| formula | system | theory | remark | ¹¹⁵In nuclear quadrupole coupling constant (C_Q) [MHz] |
|---|---|---|---|---|
| amorphous InGaZnO4 | In atom (bonded to 6 O; 3.98 Å from the defect) at an O vacancy holding one H (charge -1; as H on metal; the missing O was bonded to 2 Ga and 1 Zn; nearest metals Ga at 1.9 Å, Zn at 2.1 Å, Ga at 2.7 Å, Ga at 3.1 Å and Zn at 3.4 Å) | LAK on r2SCAN geometries | such values missed their lab check, which had only other elements; a learned potential made the glass; it may ionize in a larger cell; metals trap two of the electrons, and in HSE06 such forms are almost never as stable as charge +1 | 152 |